Crystal	Symmetry	System	Method	Remark	Result
M-phase (P21/c) Hf0.5Zr0.5O2 (010) film with 3 layers of metal ions and vacuum on both sides	-	Hf planes alternating with Zr planes, no capping or adsorbates	r²SCAN+rVV10	not checked against measurements; it may have no barrier to the lower form; only metastable	layer-averaged bond length for cation layer 1 (layer 1 at the face with the higher vacuum level) 2.044 angstrom; layer-averaged bond length for cation layer 2 (layer 1 at the face with the higher vacuum level) 2.104 angstrom; layer-averaged bond length for cation layer 3 (layer 1 at the face with the higher vacuum level) 2.049 angstrom
diamond cubic Si	Fd-3m	interstitial Nb, charge +1, spin 1, about C3v symmetry, nucleus: Si with 4 Si at 2.35 to 2.44 Å and 1 Nb at 2.75 Å, 2.75 Å from the atom with the most spin, mean of 3 alike	r²SCAN on HSE06 geometries	sensitive to the k-mesh; the isotropic part lacks core polarization	isotropic HFCC of ²⁹Si -8.36 MHz; anisotropic part b of the silicon-29 hyperfine interaction (where A∥ = a + 2b) -7.24 MHz
reaction Ru(CH2CHCH2)2(cod)* + O* → Ru(CH2CHCH2)(CH2CCH2)(cod)* + OH* on Ru(0001)	-	cod: 1,5-cyclooctadiene	RPBE//rev-vdW-DF2	this method puts whole depositions too far uphill; a bond is so stretched that an adsorbate may be little more than its pieces	reaction energy E_rxn, non-interacting separate adsorbates -0.09 eV
a-SiO2 (4.1 OH/nm²)	-	reaction [C2H3O2]* + Mo(PhEt)2 → [C2H3O2]Mo(PhEt)* + PhEt (Mo(PhEt)2 = bis(ethylbenzene)molybdenum) at a full inhibitor layer of acetic acid (bound by AcOH + OH* → C2H3O2* + H2O; 3.4 per nm²), less one molecule per cell,, cell footprint 1.45 nm²	rev-vdW-DF2//r²SCAN+rVV10	not checked against measurements; from a constrained structure, not a true saddle; one patch of a glass that a learned potential made; the constraint may raise the top; the products lie above the transition state; the slab has a lower form	ETS relative to the separated reactants 0.99 eV